DFT results

[GGA-PBEsol] SnGe5 in P-4m2 (remark: without LO-TO splitting): highest zone-center phonon = 270 cm-1
[HSE] Sn₂Al₃PtCa₃ in P6̄2m (remark: doubtful: it includes the strain energy of another functional's geometry): formation energy = -0.71 eV/atom
[GGA-PBEsol] SiO₂ in Pbca: lowest optical phonon at the zone centre (negative if imaginary) = 204.3 cm⁻¹, mean electronic relative permittivity = 3.428, long-wavelength refractive index (mean over directions) = 1.851 [experimental value: SiO2 (amorphous): electronic permittivity 2.13 (293 K, square of refractive index); SiO2 (quartz, P3121): refractive index 1.54 (rounded)]
[GGA-PBEsol] Au5Sn in P-1: density = 17.02 g/cm³, mean distance to the nearest neighbour = 2.901 Å, mean distance from Sn to its 12 nearest neighbours = 2.950 Å [experimental value: Au5Sn (ζ', R32): density 16300 kg/m³]